{"compound": "orthorhombic Ba3Cu11", "space_group": "Immm, orthorhombic", "method": "r2SCAN", "computed band gap [eV]": 0.0}